First-principles data

| crystal | case | functional | remark | result |
|---|---|---|---|---|
| (0001)-oriented LaF3 surface | reaction La(CH3)2* + F* + Al(CH3)3(g) → La(CH3)3* + AlF(CH3)2(g) at a top La atom (originally bonded to 9 F), surface area of 1.33 nm² per cell | HSE06-D3(BJ)//r2SCAN+rVV10 | not checked against measurements | reaction energy of ligand uptake 1.28 eV |
| gas-phase dissociation SiEtF3⁻ → SiEtF2⁻ + F | - | ωB97M-V//ωB97X-D3(BJ) | not checked against measurements; the ion is at best metastable; a dipole-bound anion wouldn't show in this basis | 0 K dissociation energy 4.40 eV |
| the aqueous cleavage of the B-N bond of B(OH)2-NHBH2 (a cluster model of boron nitride) by H3PO4 | 3 further explicit waters, etchant at 1 mol/L, associative path | ωB97M-V/SMD//B3LYP-D4 | this method missed its lab check | Gibbs free energy of the reactant complex relative to the separated reactants at 25 °C 24.1 kJ mol⁻¹; ΔG_TS1 relative to the sum of the isolated reactants (B–O bond making, T = 25 °C) 55.3 kJ mol⁻¹; G_rel of the 1st intermediate (adduct, T = 25 °C, referenced to separated reactants) 51.0 kJ mol⁻¹; free energy of the hydrogen-transfer transition state TS2 with respect to the isolated reactants at 25 °C 52.4 kJ mol⁻¹; relative Gibbs energy of the adduct INT2 (25 °C, separated reactants as zero) 48.0 kJ mol⁻¹; Gibbs free energy of TS3 (4 H transfers) relative to the separated reactants at 25 °C 91.1 kJ mol⁻¹ |
| methylated amorphous SiO2 with 2.8 × 10¹⁴ Si-CH3/cm² and 1.4 × 10¹⁴ OH/cm² (SiOCH model) | reaction O-H* + MoOF4 → O-MoF4(OH)*, A = 1.45 nm² per cell | optB88-vdW//r2SCAN+rVV10 | r2SCAN+rVV10 missed its lab check on barriers; a higher saddle may lie on the way; an unconfirmed saddle; one patch of a glass that a learned potential made; the slab may have a lower form | activation barrier relative to the adsorbed state 1.42 eV; TS energy relative to separated reactants 0.54 eV |